We ran PBEsol ΔSCF on r²SCAN+rVV10 geometries on a surface Al atom (bonded to 6 Al, and to Cl of the adsorbate; 0.3 Å above the adsorbate-free surface's top heavy atom) beside the adsorbed product of the step AlCl3 → AlCl2* + Cl* on bare Al(111) (coverage 0.91 per nm²) (remark: its lab check passed, but had no case like this; the product may have lower forms) and found that its core-level Al 2p3/2 binding energy (from the Fermi level, calibrated to one measured line) is 73.03 eV and its core-level Al 2p3/2 binding-energy shift (relative to the substrate's own line) is 0.38 eV. We ran r²SCAN ΔSCF on r²SCAN+rVV10 geometries on an N atom (in C12H33HfN4; bonded to H, 2 C and Hf) of reacted Hf(NEtMe)4 (turned into C12H33HfN4 (with H from the slab, on O)) on OH-terminated amorphous HfO2 (6.7 OH nm⁻²) (coverage 0.42 × 10¹⁴ cm⁻²) (remark: its lab check passed, but had no case like this; one small patch, and a learned potential made the glass; other products may be lower) and found that its core-level N 1s binding energy (from the vacuum level of the adsorbate-free surface, calibrated to one measured line) is 404.01 eV. We ran HSE06 on r²SCAN geometries on an O atom (bonded to 3 In and 1 Ga; 3.56 Å from the defect) at an O vacancy with one H 2.6 Å away (charge -1; as H on metal; the missing O was bonded to 3 In; the metals nearest to the vacant site are In at 1.7 Å, In at 1.8 Å, In at 2.3 Å, In at 3.1 Å and Ga at 3.4 Å) in amorphous InGaZnO_x (In/Ga/Zn molar ratio 2/1/1) (remark: such values missed their lab check; a learned potential made the glass; it may ionize in a larger cell; metals trap two of the electrons, and in HSE06 such forms are almost never as stable as charge +1) and found that its quadrupole coupling C_Q of ¹⁷O is 1.97 MHz. When a C atom (bonded to H and 2 C) of intact adsorbed acetylacetone (enol) on hydroxyl-covered α-Al2O3(0001) bearing 5.1 bridging and 5.1 terminal OH per nm² (coverage 0.73 × 10¹⁴ cm⁻²) is calculated with r²SCAN on r²SCAN+rVV10 geometries (remark: a bond of the surface opens), the Bader charge of C (ground state) is 0.11 e, the Bader charge of C (with the core hole, counting its charge) is -1.23 e and the adsorbate's gain of Bader electrons with the core hole (which overstates the charge transfer) is 0.12. When a single tin atom on the (0001) face of magnesium is calculated with transition-state theory on PBEsol (remark: the same calculation in r2SCAN+rVV10 missed its lab check on barriers; the prefactor is assumed, and may be tenfold off; only a scale, as the barrier is under 3 kT), the rate per path of hopping in the easiest direction (25 °C) is 6.5e+11 s⁻¹, the rate per path of hopping in the easiest direction (100 °C) is 1.3e+12 s⁻¹, the rate per path of hopping in the easiest direction (250 °C) is 3e+12 s⁻¹ and the rate per path of hopping in the easiest direction (400 °C) is 5.2e+12 s⁻¹. When the reaction H* + H* → H2(g) (recombinative desorption) at two bonded surface atoms (C-H and C-H) on H-covered diamond(110) (1.07 nm² cell) is calculated with r²SCAN+rVV10 (remark: not checked against measurements), the reaction energy (to the separated products) is 3.43 eV, the reaction energy (to the adsorbed products, before desorption) is 3.36 eV and the desorption energy of the gaseous product is 0.07 eV. We ran r²SCAN+rVV10//rev-vdW-DF2 on the H-elimination step cyclo[C(O)CCH2CHCHCHCHCH]* → cyclo[C(O)CCH2CHCHCCHCH]* + H* on an Rh(100) slab (remark: the same calculation in rev-vdW-DF2 missed its lab check) and found that its activation barrier from the adsorbed reactant is 0.49 eV. When the etch step (*F)(*PF)GaF2 → the surface without it + GaF3(g) (GaF3 leaving; once the site has reacted with 3 F2) on bare GaP(110) (1.25 nm² cell) is calculated with HSE06-D3(BJ)//r²SCAN+rVV10 (remark: not checked against measurements; it's only for a move to another site), the reaction energy (to the adsorbed products, before desorption) is -0.04 eV. When interstitial Ga near the interface of amorphous Al2O3 on amorphous InGaZn4O7 (0.2 Å into the amorphous Al2O3 from interface 1, bonded to 4 O at charge +3, bonded to 3 O + 2 Zn at charge +1) is calculated with r2SCAN (remark: one site in one model; a metastable level in HSE06; the same calculation in HSE06 missed its lab check), the transition level above valence band of amorphous InGaZn4O7 (+2/+1) is 1.19 eV. When cubic gallium(III) antimonide (space group No. 216) (relaxed (111)[11-2] shear, constant hydrostatic P = 4 GPa, stress and strain measured from the pressurized state) is calculated with r2SCAN, the stiffness of the softest long-wavelength acoustic wave (at 21% shear strain) is 3.0 GPa. When gaseous AlMe2(NCO) (name: (isocyanato)dimethylaluminium) is calculated with binary-encounter-Bethe (BEB) theory on G0W0 levels//ωB97X-D3(BJ) (remark: this method missed its lab check), the peak total electron-impact ionization cross section is 13.9 Å². When an O atom (neighbours Ga at 1.87 Å (which has 4 O), Ga at 1.88 Å (5 O), Ga at 1.91 Å (5 O)) in amorphous In-Ga oxide (In:Ga = 1:5) (defect-free, quenched sample 7, 1 eV broadening, energy scale calibrated to ZnO's measured peak) is calculated with r²SCAN with a full core hole (remark: not checked against measurements; a learned potential made the glass), the peak cross-section of the O K-edge absorption (1st of 3 peaks) is 1.16 Mb, the peak cross-section of the O K-edge absorption (2nd of 3 peaks) is 0.77 Mb and the peak cross-section of the O K-edge absorption (3rd of 3 peaks) is 0.44 Mb. We ran rev-vdW-DF2 on an ordered monolayer of C6H6O (R-OH → RO* + H*, R = phenyl, H* on a surface anion) on unfunctionalized GaN(10-10) (remark: not checked against measurements; a small difference, which magnifies errors) and found that its reaction energy per added molecule (on going from 2.43 to 3.04 per nm², negative if favourable) is -3.3 eV and its reaction energy per added molecule (on going from 3.04 to 4.06 per nm², negative if favourable) is -1.9 eV. When scission of surface-bound CCCHCHCC into surface-bound CHCHCC and C2 on the Si/Ti termination of Ti5Si3(0001) is calculated with harmonic transition-state theory on rev-vdW-DF2 (remark: this method missed its lab check on barriers; the program warned about an electronic state), the log10 of the forward rate constant in s⁻¹ (200 °C) is 1.8, the log10 of the forward rate constant in s⁻¹ (300 °C) is 3.8 and the log10 of the forward rate constant in s⁻¹ (400 °C) is 5.2. We ran rev-vdW-DF2 on an ordered monolayer of the carboxylic acid C19H38O2 (R-COOH → RCOO* + ½ H2, R = octadecyl) on unfunctionalized ZrN(100) (surface density 3.82 molecules per nm², 2 in each cell) (remark: this kind of calculation missed its lab check) and found that its monolayer thickness (from the uncoated surface's top atom to the molecules', not counting H) is 18.6 Å. We ran DD-r²SCAN on the Cu_i–Zr_Si pair in alpha-quartz silicon(IV) oxide (space group No. 154) (minimum-energy configuration at every charge state) (remark: not checked against measurements) and found that its relaxation volume (charge +1, Fermi level at the valence band top) is 29.0 Å³, its relaxation volume (charge +1, Fermi level at the conduction band bottom) is 49.6 Å³, its slope of the formation energy with tensile biaxial strain in the (001) plane (charge +1, Fermi level at the valence band top) is -134 meV/%, its slope of the formation energy with tensile strain under uniaxial stress along [100] (charge +1, Fermi level at the valence band top, minimum over orientations) is -93 meV/% and its slope of the formation energy with tensile strain under uniaxial stress along [100] (charge +1, Fermi level at the valence band top, maximum over orientations) is 13 meV/%. We ran r²SCAN molecular dynamics on the recoil ejection of MoF6S2 from the surface of monolayer MoS2 with 5.7 F per nm² added (COM kick to MoF6S2 along the outward normal, E_recoil = 0.5506 eV, 1 Mo-S bond to slab, group's Mo at depth 2.59 Å from topmost atom, A_cell = 1.40 nm², T = 0 K, one run) and found that its magnetic moment within the MoF6S2's atomic spheres (at 86.5 fs) is 0.00 μB, its magnetic moment within the MoF6S2's atomic spheres (at 191.11 fs) is 0.00 μB and its magnetic moment within the MoF6S2's atomic spheres (at 338.22 fs) is 0.11 μB. When a ferroelectric Pca2_1 Hf0.5Zr0.5O2(001) film sandwiched between O-terminated RuO2(100) electrodes under short-circuit conditions (8 cation planes thick, ordered alloy, rutile RuO2 strained to fit the film, abrupt single-domain model, polarization counted from cubic fluorite, with 1/2 O removed and 1/2 F added for each outermost cation at its top interface, at the top electrode) is calculated with TASK on r²SCAN+rVV10 geometries (remark: the same calculation in r2SCAN+rVV10 missed its lab check; an electrode reconstructed; sensitive to spin; includes any change in the interface's bonding), the change in the electron barrier on polarization switching (pointing away from the electrode minus toward it) is 1.07 eV. We ran RPBE//rev-vdW-DF2 on the transfer of one hydrogen atom from Si3H8* to the surface, leaving SiH3SiH2SiH2*, on NiSi(111) (Ni/Si-terminated, 2.6 preadsorbed PF3/nm²) (in-plane cell area 1.16 nm²) and found that its reverse activation barrier from the separately adsorbed products is 1.60 eV and its energy of the transition state less that on the clean surface, both relative to the gas is 0.77 eV. When the band of the antisymmetric C-H stretch of CH3 bonded to N (the lower in wavenumber of 2 such; 9 modes per cell) at the reacting site after the step O-H* + Hf(NMe2)4 → O-Hf(NMe2)3* + HNMe2 on β-Si3N4(0001) with 6.0 OH and 6.0 NH per nm² (1.5 nm² cell) is calculated with PBEsol (remark: not checked against measurements; the product may have lower forms; rough, from few k-points), the infrared intensity (per cell, summed over both in-plane directions) is 200 km/mol. When P on the Sc site at the coincidence interface between Al3Sc(111) and Ta-terminated TaN(0001) in the WC structure (Γ = 1/0.87 atoms/nm², 1:4 interface supercell, twisted by 0°, TaN lattice strained -1.6% and -1.6%) is calculated with RPBE (remark: the same calculation in r2SCAN missed its lab check; an idealized interface, with no sites tried inside the TaN; the conductor would break within itself first), the Rice-Wang change in the work of separation per solute atom (negative if embrittling) (solute on the TaN fracture surface) is -1.39 eV. We ran HSE06 on r²SCAN+rVV10 geometries on Y/Ta co-doped tetragonal Hf0.5Zr0.5O2 (P42/nmc) with 6.25% Y and 6.25% Ta on the cation sites (epitaxially strained to the (001) plane of the polar phase at -2% biaxial strain, in its own lowest-energy orientation, single Hf14Zr14Y2Ta2O64 SQS) (remark: not checked against measurements) and found that its calculated band gap (counting any defect levels) is 5.44 eV. When gaseous MgHEt (name: ethylhydridomagnesium) is calculated with binary-encounter-Bethe (BEB) theory on G0W0 levels//ωB97X-D3(BJ) (remark: not checked against measurements), the total electron-impact ionization cross section at 70 eV is 10.1 Å², the total electron-impact ionization cross section at 100 eV is 9.42 Å², the total electron-impact ionization cross section at 200 eV is 7.05 Å², the total electron-impact ionization cross section at 500 eV is 3.95 Å² and the total electron-impact ionization cross section at 1000 eV is 2.35 Å². We ran r²SCAN+rVV10 on Pd5/Ir(111) (most stable horizontal arrangement) and found that its shortest Pd-Pd distance within the cluster is 2.73 Å, its shortest distance to a surface Ir atom is 2.62 Å, its net Bader charge on the cluster is -0.05 e, its net Hirshfeld spin moment on the cluster is 0.0 μB and its adhesion energy against the free cluster frozen in this shape (positive if bound) is 13.55 eV.